DFT results

compound; symmetry; method; remark; result
orthorhombic Zr3O3N2; Cmc21; r2SCAN; signs depend on the cell's orientation; "r13^ion 3.52 pm/V; r51^ion 1.76 pm/V; r33^ion 0.04 pm/V; r42^ion 0.82 pm/V; r23^ion -0.15 pm/V"
orthorhombic SrSi6N8; Imm2; r2SCAN; signs depend on the cell's orientation; "r23^ion -0.82 pm/V; r13^ion -0.36 pm/V; r33^ion -0.47 pm/V; r42^ion -0.09 pm/V; r51^ion 0.26 pm/V"
orthorhombic MgCd2S3; Imm2; r2SCAN; signs depend on the cell's orientation; "r13^ion 0.87 pm/V; r51^ion 0.85 pm/V; r42^ion -0.66 pm/V; r23^ion -0.55 pm/V; r33^ion 0.07 pm/V"
rhombohedral CdGaPS; R3m; r2SCAN; signs depend on the cell's orientation; "r33^ion 0.13 pm/V; r22^ion -0.27 pm/V; r51^ion 0.12 pm/V; r13^ion -0.15 pm/V"
kurgantaite SrCaB5O9Cl·H2O; -; r2SCAN; signs depend on the cell's orientation; "r42^ion 2.61 pm/V; r12^ion 2.60 pm/V; r62^ion -1.94 pm/V; r51^ion 1.04 pm/V; r32^ion 1.42 pm/V; r13^ion 0.87 pm/V"
Li4Ga3Si3O12Cl; P-43n; r2SCAN; signs depend on the cell's orientation; r41^ion -0.23 pm/V
orthorhombic BaSrMgP2; Cmc21; r2SCAN and r2SCAN+rVV10; signs depend on the cell's orientation; "r33^ion 2.12 pm/V; r42^ion -1.65 pm/V; r13^ion -1.29 pm/V; r23^ion -1.18 pm/V; r51^ion -0.78 pm/V"
verneite (Na2Ca3Al2F14); -; r2SCAN; signs depend on the cell's orientation; r41^ion 0.33 pm/V